DFT results

r2SCAN+rVV10 predicts that SmTe3 (space group Cmcm) has a volume of 30.7 Å^3/atom.
HSE predicts that Bi on the I site in Sr4BiI5 (space group C2/m, monoclinic) (2c position, (x, y, z) = (0, 0, 0.5)) has a (1+/0) level relative to the valence band maximum of 0.17 eV, a (1+/0) level's depth below the conduction band minimum of 1.81 eV, a (0/1-) level relative to the valence band maximum of 0.56 eV, a (0/1-) level's depth below the conduction band minimum of 1.43 eV, a (1-/2-) level relative to the valence band maximum of 1.68 eV and a (1-/2-) level's depth below the conduction band minimum of 0.31 eV.